compound; space group; functional; remark; formation energy referenced to the I-42d phases of MgGeP2 and MgSnP2 [meV atom⁻¹]
ordered MgSn0.5Ge0.5P2; I-4; r2SCAN+rVV10; doubtful: it includes the strain energy of another functional's geometry; 4.537